DFT results

Q: What does r²SCAN+rVV10//rev-vdW-DF2 give for the reaction Ru(PhEt)(chd)* → Ru(cyclo[C(CH2CH2)CHCHCHCHCH])(chd)* + H* on Ru(10-15) precovered with 5.9 CO per nm² (1.69 nm² cell, PhEt: ethylbenzene, chd: 1,3-cyclohexadiene) (remark: the same calculation in rev-vdW-DF2 missed its lab check on clean surfaces' barriers)?
A: The Ea,app (from the gas-phase reactant) is -4.61 eV and the ΔETS relative to the clean surface (gas-phase reference for both) is 1.10 eV.